Simulation summary

Task: estimate the r²SCAN on HSE06 geometries result for the P$_{\mathrm{Ge}}$–Al$_{\mathrm{Ge}}$ center in alpha-quartz GeO$_{2}$ (charge +1, spin 1/2, about C1 symmetry, nucleus: Ge with 4 O at 1.72 to 1.83 Å, 1.83 Å from the atom with the most spin) (remark: HSE06, which gave the structure, may spread the hole too far).
Answer: quadrupole coupling eQVzz/h of ⁷³Ge -36.7 MHz and net spin on the atom (in its Voronoi cell) -0.009 electrons